r2SCAN+rVV10//rev-vdW-DF2 run on reaction Mo((CH3)3CN)2(N(CH3)2)2(g) → Mo(s) + 2 CH3C(CH2)CH3(g) + 4 HCN(g) + 5 H2(g) (remark: this method missed its lab check, putting depositions too far uphill) finished: electronic energy of reaction = 9.75 eV, reaction free energy ΔG(T = 200 °C, p_i = 1 bar for each gas) = 1.42 eV, reaction free energy ΔG(T = 300 °C, p_i = 1 bar for each gas) = -0.01 eV, reaction free energy ΔG(T = 400 °C, p_i = 1 bar for each gas) = -1.44 eV
rev-vdW-DF2 run on reaction RuCp2(g) + 10 O2(g) → Ru(s) + 10 CO2(g) + 5 H2(g) (remark: this method missed its lab check, putting depositions too far uphill) finished: electronic energy of reaction = -40.64 eV, reaction free energy ΔG(T = 200 °C, p_i = 1 bar for each gas) = -43.27 eV, reaction free energy ΔG(T = 300 °C, p_i = 1 bar for each gas) = -43.71 eV, reaction free energy ΔG(T = 400 °C, p_i = 1 bar for each gas) = -44.16 eV
r2SCAN+rVV10//rev-vdW-DF2 run on reaction Rh(hfac)(CO)2(g) + 5/4 O2(g) → Rh(s) + CF3CHO(g) + 3/2 CF2O(g) + 1/2 CO2(g) + 3 CO(g), hfac: hexafluoroacetylacetonate (remark: this method missed its lab check, putting depositions too far uphill) finished: electronic energy of reaction = -1.58 eV, reaction free energy ΔG(T = 200 °C, p_i = 1 bar for each gas) = -4.76 eV, reaction free energy ΔG(T = 300 °C, p_i = 1 bar for each gas) = -5.37 eV, reaction free energy ΔG(T = 400 °C, p_i = 1 bar for each gas) = -5.97 eV
RPBE//rev-vdW-DF2 run on the reaction Ir(EtCp)(chd)(g) + 9/2 H2(g) → Ir(s) + 13/2 C2H4(g), chd: 1,3-cyclohexadiene (remark: this method missed its lab check, putting depositions too far uphill) finished: electronic energy of reaction = -0.11 eV, reaction free energy ΔG(T = 200 °C, p_i = 1 bar for each gas) = -1.43 eV, reaction free energy ΔG(T = 300 °C, p_i = 1 bar for each gas) = -1.79 eV, reaction free energy ΔG(T = 400 °C, p_i = 1 bar for each gas) = -2.14 eV